We ran r2SCAN with HSE06's shift on melt-quenched amorphous (B2O3)0.286(SiO2)0.544(Al2O3)0.075(ZnO)0.095 (remark: a learned potential made the glass) and found that its calculated Tauc gap is 6.57 eV and its refractive index n at λ = 633 nm is 1.495. We ran a learned potential on melt-quenched amorphous Si0.58Al0.28Sr0.14O1.405N0.21 and found that its mass density ρ_m is 2.841 g/cm^3, its atom density is 72.72 atoms/nm³ and its mean coordination number (CN) of cations is 4.479. When melt-quenched amorphous Si0.65Al0.19B0.16O0.482N0.895 is calculated with r²SCAN (remark: a learned potential made the glass), the static relative permittivity is 7.37. We ran r²SCAN on a-Al0.76La0.15Si0.09O1.01N0.36 (remark: a learned potential made the glass) and found that its static relative permittivity is 11.4. We ran r2SCAN with HSE06's shift on melt-quenched amorphous Ge22Te14Se64 (at.%) (remark: a learned potential made the glass; this method failed a lab check: Tauc gap, between like materials) and found that its calculated Tauc gap is 1.38 eV. When melt-quenched amorphous Ag5Sn5Se78S12 (at.%) is calculated with r2SCAN with HSE06's shift (remark: a learned potential made the glass; this method failed a lab check: Tauc gap, between like materials), the calculated Tauc gap is 0.983 eV. We ran r2SCAN+rVV10 on melt-quenched amorphous Ge20Te25Se55 (at.%) (remark: a learned potential made the glass) and found that its material density is 4.641 g/cm^3, its Young's modulus E is 16.4 GPa, its average coordination number is 2.44, its average bond length is 2.473 angstrom and its ΔE_form is -0.0830 eV per atom. When melt-quenched amorphous Ge24As16Te30Se30 (at.%) is calculated with r2SCAN with HSE06's shift (remark: a learned potential made the glass; this method failed a lab check: Tauc gap, between like materials), the calculated Tauc gap is 0.833 eV. We ran r2SCAN with HSE06's shift on melt-quenched amorphous As5Te60Se35 (at.%) (remark: a learned potential made the glass) and found that its refractive index n at λ = 1550 nm is 4.343. We ran r2SCAN with HSE06's shift on melt-quenched amorphous (La2O3)0.63(ZrO2)0.319(Al2O3)0.05 (remark: a learned potential made the glass) and found that its calculated Tauc gap is 5.15 eV and its refractive index n at λ = 633 nm is 2.089. We ran r²SCAN on melt-quenched amorphous Ni64N36 (at.%) (remark: a learned potential made the glass) and found that its material density is 6.695 g/cm^3, its average coordination number is 8.34, its average bond length is 2.294 angstrom and its ΔE_form is 0.213 eV per atom. When melt-quenched amorphous (SiO2)0.811(Na2O)0.111(ZrO2)0.078 is calculated with r²SCAN (remark: a learned potential made the glass), the static relative permittivity is 5.57. We ran r2SCAN+D3 on melt-quenched amorphous Ge30Sb22Te34.6S13.4 (at.%) (remark: a learned potential made the glass) and found that its energy of formation per atom is -0.0125 eV per atom. We ran r2SCAN+rVV10 on melt-quenched amorphous (HfO2)0.646(ZrO2)0.236(TiO2)0.092(Al2O3)0.026 (remark: a learned potential made the glass) and found that its material density is 7.745 g/cm^3, its Young's modulus E is 141 GPa, its cation coordination number (mean) is 6.23, its average bond length is 2.084 angstrom and its ΔE_form is -3.65 eV per atom. We ran r²SCAN on melt-quenched amorphous (HfO2)0.468(ZrO2)0.363(La2O3)0.17 (remark: a learned potential made the glass) and found that its static relative permittivity is 22.8. We ran r²SCAN on amorphous Hf68Ta32 oxide (remark: a learned potential made the glass) and found that its static relative permittivity is 18.9.